Simulation summary

With PET-OMat-S (machine-learned potential), we obtain for a neutral palladium monovacancy (site 1 of 2) in Pd2Ni12Ge7 (space group #174) (42-atom supercell, elemental reference states) a ΔE_f of 1.13 eV.
Calculations on a neutral Ta-on-Al antisite (12-fold site) in TaCoAl5 (space group P4/mmm) (28-atom cell, from the pure elements) with DFT-PBEsol yield a ΔE_f of -0.17 eV.
With PET-OMAD-S+D3(BJ) (machine-learned potential), we obtain for a neutral Bi-on-Te antisite (site 3 of 5) in a sheet of BiSb3SeTe5 (20-atom cell, from the pure elements) a ΔE_f of 1.06 eV.
With r2SCAN+SOC, we obtain for a neutral Bi vacancy in Cs2Lu2Bi2S (space group I4/mmm) (35-atom cell, from the pure elements) a ΔE_f of 2.68 eV.
Calculations on a neutral aluminum monovacancy (next to 6 Al, 2 Cu and 2 Ir) in TiIrCuAl6 (space group #99) (36-atom supercell, elemental reference states) with DFT (LDA) yield a ΔE_f of 1.39 eV.
Calculations on a neutral iridium monovacancy in SrTaIr2Al (space group #119) (25-atom supercell, elemental reference states) with DFT (LDA) (remark: doubtful: it includes the strain energy of another functional's geometry) yield a ΔE_f of 3.28 eV.
Calculations on a neutral O vacancy (site 5 of 8) in Mg3In2SnO8 (space group Cm) (28-atom cell, from the pure elements) with DFT-PBEsol yield a ΔE_f of 4.27 eV.
With hybrid DFT (HSE06), we obtain for neutral gold on the indium site (next to 4 Au, 3 In and 3 Sn) in PdAu3In3Sn3 (space group #156) (30-atom supercell, elemental reference states) (remark: doubtful: it includes the strain energy of another functional's geometry) a ΔE_f of 0.30 eV.
Calculations on a neutral O vacancy (site 1 of 4) in SnGeSi2O8 (space group P2) (24-atom cell, from the pure elements) with LAK (remark: doubtful: it includes the strain energy of another functional's geometry) yield a ΔE_f of 5.01 eV.
With PET-MAD-S 1.6 (machine-learned potential), we obtain for a neutral lithium monovacancy (site 1 of 3) in Li3LaAt6 (space group #5) (30-atom supercell, elemental reference states) a ΔE_f of 2.79 eV.
Calculations on neutral magnesium on the lead site (next to 3 S and 3 Se) in Mg2Pb3S4Se (space group #12) (30-atom supercell, elemental reference states) with DFT (r2SCAN) yield a ΔE_f of -1.66 eV.
With DFT (r2SCAN), we obtain for neutral silver on the arsenic site in SrCaAg2As2 (space group #164) (24-atom supercell, elemental reference states) (remark: doubtful) a ΔE_f of 2.51 eV.
Calculations on a neutral zirconium monovacancy in ZrTi2N3 (space group #164) (48-atom supercell, elemental reference states) with PET-OMAD-S (machine-learned potential) yield a ΔE_f of 3.20 eV.
With GAM, we obtain for neutral platinum on the indium site (next to 12 Pt) in Pt11In5 (space group #10) (32-atom supercell, Pt-rich conditions) (remark: doubtful: it includes the strain energy of another functional's geometry) a ΔE_f of 0.51 eV.
With PET-OMat-S (machine-learned potential), we obtain for a neutral Zn-on-Mg antisite in MgHgZn2Te4 (space group R3m) (32-atom cell, from the pure elements) a ΔE_f of 0.80 eV.
With GAM, we obtain for the neutral hydrogen interstitial in In5P2AsSb2 (space group #8) (30-atom supercell, elemental reference states) a ΔE_f of 0.88 eV.